As1 Ho1 O1 Zn1 in No. 129 | r²SCAN | effective mass of holes in the a–b plane 0.28 m_0 | effective hole mass along the crystallographic c axis 1.8 m_0
C₇H₅F₂NO in No. 4 | r²SCAN+rVV10 | hole effective mass along the a axis 1.4 m_0 | hole mass along the b-axis 8.8 m_0 | hole effective mass perpendicular to the ab plane 22 m_0
K2 S3 Sn1 in No. 2 | r²SCAN+rVV10 | valence-band hole effective mass at an angle of 8° to a 1.3 m_0 | hole effective mass at 8° from the c* axis 9.4 m_0 | mh* (11° from b*) 34 m_0
Cl2 Cu3 O6 Se2 in No. 12 | r²SCAN+rVV10 | hole eff. mass (14° from [101̄]) 2.4 m_0 | hole eff. mass (3° from [101]) 4.4 m_0 | hole mass along the b-axis 14 m_0
H4 I1 Na1 in No. 71 | r²SCAN+rVV10 | hole effective mass along the a axis 0.45 m_0 | hole mass along the b-axis 2.0 m_0
F5 K2 Na2 in No. 12 | r²SCAN | hole effective mass at 15° from the c* axis 47 m_0
Hg1 K2 N2 O6 in No. 12 | r²SCAN | hole mass along the b-axis 1.2 m_0 | mh* (6° from c) 12 m_0 | mh at 6° to the (100) plane normal 50 m_0
Cl6 Co1 Zn2 in No. 15 | r²SCAN+U+rVV10 | mh at 7° to the (100) plane normal 7.0 m_0 | hole mass along the b-axis 11 m_0 | mh* (7° from c) 37 m_0
Sb2S3 in P-1 | r²SCAN+rVV10 | hole eff. mass (14° from [111]) 0.92 m_0 | hole eff. mass (7° from [11̄1]) 1.2 m_0 | hole eff. mass (22° from [101̄]) 3.2 m_0
F6 Li2 Si1 in No. 136 | r²SCAN | effective mass of holes in the a–b plane 3.9 m_0 | effective hole mass along the crystallographic c axis 5.5 m_0
Br6 Na1 Rb1 Ti1 in No. 149 | r²SCAN+rVV10 | effective mass of holes in the a–b plane 25 m_0 | effective hole mass along the crystallographic c axis 13 m_0
C16H20Cl2FeMnN6O2 in P-1 | r²SCAN+rVV10 | mh at 21° to the (100) plane normal 15 m_0 | effective mass of holes at 16° to the b-axis 43 m_0
Na2 Pb3 S4 in No. 12 | r²SCAN+rVV10 | hole mass along the b-axis 0.58 m_0 | valence-band hole effective mass at an angle of 6° to a 0.82 m_0 | hole effective mass at 6° from the c* axis 3.1 m_0
K1 Mn1 Sc1 Te3 in No. 63 | r²SCAN+rVV10 | hole effective mass along the a axis 0.33 m_0 | effective hole mass along the crystallographic c axis 1.6 m_0 | hole mass along the b-axis 2.2 m_0
RbSrF3 in P4/mbm | r²SCAN | effective mass of holes in the a–b plane 7.2 m_0
Bi1 Ca3 P1 in No. 167 | r²SCAN+rVV10 | effective mass of holes in the a–b plane 0.70 m_0 | effective hole mass along the crystallographic c axis 0.12 m_0